DFT results

At the HSE06 on r2SCAN geometries level, an O atom (bonded to 1 In and 2 Ga; 3.02 Å from the defect) at interstitial H (charge -1; as a hydroxyl; nearest metals Ga at 2.5 Å, Zn at 2.5 Å, Ga at 2.9 Å, Zn at 2.9 Å and Zn at 3.2 Å) in InGaZnO4 in a low-density amorphous state at 4.75 g/cm³ (remark: such values missed their lab check; a learned potential made the glass; metals trap two of the electrons, and in HSE06 such forms are almost never as stable as charge +1; includes a lasting rearrangement of the glass) shows an electric quadrupole coupling constant C_Q of the O-17 nucleus of 5.51 MHz. According to HSE06 on r2SCAN geometries, an O atom (neighbours Ga at 1.89 Å (which has 3 O), Ga at 1.96 Å (4 O), Ga at 2.06 Å (4 O), Zn at 2.19 Å (5 O); 5.29 Å from the defect) at an O vacancy holding one H (charge 0; as H on metal; the missing O was bonded to 2 Ga and 2 Zn; nearest metals Zn at 1.8 Å, Ga at 1.9 Å, Zn at 2.2 Å, Ga at 2.3 Å and Ga at 3.2 Å) in a-Ga-Zn-O (cation ratio Ga:Zn = 5:1) (remark: not checked against measurements; a learned potential made the glass; this form is never the stable one in HSE06) has a ¹⁷O isotropic hfcc of -50.2 MHz, a ¹⁷O hyperfine coupling Axx (smallest-magnitude principal value) of -36.8 MHz, a ¹⁷O hyperfine coupling Ayy (intermediate-magnitude principal value) of -37.2 MHz and a largest-magnitude principal value of the ¹⁷O hyperfine tensor of -76.7 MHz. At the PBE0-D3(BJ) level, the gas-phase reaction CH3N(CH3)CCH → CH3NCCH + CH3 shows a ΔrH(298 K) of 265.4 kJ/mol and a ΔS_reaction (T = 298 K, P = 1 bar) of 172 J/(mol K). According to optB88-vdW//rev-vdW-DF2, SiHCH2CHCH2* -> SiCH2CHCH2* + H* on δ-Ni2Si(100) with Ni termination, in the b < a < c setting (remark: not checked against measurements) has a reaction energy with each species adsorbed separately of -0.02 eV.